First-principles data

compound, space group, system, functional, remark, result, experimental value
TiWO5, Pmn21, at 10 GPa, DFT-PBEsol, -, cell volume per atom 12.4 Å3/atom, -
NbN, Fm-3m, -, DFT (LDA), -, ΔE_f -1.43 eV/atom, NbN (phase not stated): formation enthalpy -56.2 kcal/mol (298 K)
PdAu3Sn, P3m1, -, DFT (r2SCAN), -, calculated density 13.79 g cm⁻³; nearest-neighbor distance averaged over all atoms 2.735 Å; a-axis length 4.482 Å; lattice parameter c 5.649 Å; mean distance d_avg of the 8 nearest atoms from the Sn site 2.910 Å, -
rock salt ytterbium monoselenide, -, -, DFT-PBEsol, -, static k value 12.0, -
Rb3NbO8, I-42m, ε_biax = -1% in the (100) plane, DFT (r2SCAN), -, CBM effective mass 2.30 mₑ, -
ordered CdS0.5Se0.5, P-4m2, under +3.6% shear between [100] and [001], Stillinger-Weber (force field), without LO-TO splitting, highest optical phonon frequency at Γ 368 cm^-1, -
ordered Si0.5Ge0.25Sn0.25, P3m1, -, DFT-PBE, -, ΔE_f 0.14 eV/atom, -
GaAl2As3, Imm2, -, DFT-PBEsol, -, computed band gap 1.35 eV, -
Co2ZrTi2, I4/mmm, -, DFT-PBEsol, -, calculated density 6.519 g cm⁻³; nearest-neighbor distance averaged over all atoms 2.459 Å; a-axis length 3.792 Å; lattice parameter c 10.80 Å; mean distance d_avg of the 5 nearest atoms from the Ti site 2.401 Å, -
GeSi9, I-4m2, -1.6% uniaxial strain along [100], GFN1-xTB (tight binding), -, directional harmonic mean hole mass ⟨1/m_h*⟩⁻¹ 0.288 mₑ; strain energy 2.202 meV atom⁻¹; uniaxial stress σ (positive in tension) -2.001 GPa, -
BiSbTe3, P21/m, -1% biaxial strain in the (001) plane, r2SCAN+D4, -, computed min. direct gap 0.442 eV, -
ordered Mg0.375Zn0.625O, Pm, uniaxial strain ε = +1% along [001], DFT (LDA), -, cell volume per atom 11.5 Å3/atom, -
ordered Hf0.5Zr0.5O2, P2_1, ε_biax = +0.8% in the (100) plane, revPBE, -, CBM effective mass 1.45 mₑ, -
Hf4CoIr3Sb4, P-43m, -, DFT (r2SCAN), -, a-axis length 6.232 Å; calculated density 12.60 g cm⁻³; nearest-neighbor distance averaged over all atoms 2.661 Å; shortest Ir nearest-neighbour distance 2.711 Å; largest Ir–ligand distance in the first coordination shell 2.722 Å, -
MgMnTe2, P3m1, -, DFT (LDA), -, maximum site-projected spin moment 4.209 μB, -
NbCo6Ge3Si3, P6mm, +3% shear strain between [0001] and [1-100], MACE-MPA-0 (machine-learned potential), -, strain energy 2.377 meV atom⁻¹; shear stress 2.061 GPa, -
YTaC2, R-3m, -, DFT-PBEsol, -, softest optical mode frequency at q = 0 (negative if unstable) 144.0 cm^-1, -
CdZnSn2O6, R3, -, DFT (LDA), -, elastic Debye temperature θ_D 388.1 K, -
RhCoAu2, C2/m, -, DFT-PBEsol, -, mean distance d_avg of the 12 nearest atoms from the Au site 2.752 Å, -
AlN, P-6m2, -, optB88-vdW, -, bulk modulus K 100 GPa, AlN (P63mc): bulk modulus 205 GPa
GeS2 (germanium disulfide), -, "sheet, in-plane uniaxial ε = +1.5%, ⊥ shortest lattice translation", MACE-MPA-0 (machine-learned potential), -, strain energy 1.619 meV atom⁻¹; uniaxial membrane stress (negative in compression) 0.821 N/m, -
Zn2SSe, P3m1, -, DFT-PBE, -, static k value 9.9, -
WPtSi, Pnma, -, DFT-PBEsol, -, bulk modulus K 267 GPa, -
FeRhNiAl, Pmmm, -, DFT-PBEsol, -, ΔE_f -0.38 eV/atom, -